First-principles data

Within HSE06, BBr2KMg2O3 (R32, rhombohedral) is found to have a calculated band gap of 5.73 eV.

Cu4P10Sn (R3m, rhombohedral) was studied in HSE06, where its calculated band gap equals 1.04 eV.

AsIn3Sb2 (Imm2, orthorhombic) was studied in HSE06, where its calculated band gap equals 0.18 eV.

Within optB88-vdW, Zr2Co2BiSb (P-4m2) (1 + 1 superlattice) is found to have a calculated band gap of 1.02 eV.

Within revPBE0+SOC, wolframite-type O4ScTa (P2/c, monoclinic) (-1% uniaxial strain along [100]) is found to have a calculated band gap of 6.61 eV.

CS2 (Pa-3) was studied in HSE06+D3, where its calculated band gap equals 4.43 eV.

Within HSE06, hcp Mn (P63/mmc) is found to have a calculated band gap of 0.00 eV. Experiment gives Mn (β, P4132) a band gap of 0 eV (metallic, no gap).

Within r2SCAN, O4SnZr (P-42_1m, tetragonal) (2 + 2 superlattice) is found to have a calculated band gap of 3.41 eV.

Within HSE06, C3Nb3W (R3m, rhombohedral) is found to have a calculated band gap of 0.00 eV.

scheelite LuO4V (-1.2% biaxial strain in the (110) plane) was studied in r2SCAN, where its calculated band gap equals 2.88 eV. In experiments on unstrained LuO4V (I41/amd), the band gap is 3.8 eV (single crystal).

Within GW (G0W0 from r2SCAN), Br6PbRbTl (P312, trigonal) (+1.5% biaxial strain in the (11-20) plane, other dimensions held) is found to have a calculated band gap of 3.43 eV.

F6In2Th (P-62m, hexagonal) was studied in SCAN+rVV10, where its calculated band gap equals 2.53 eV.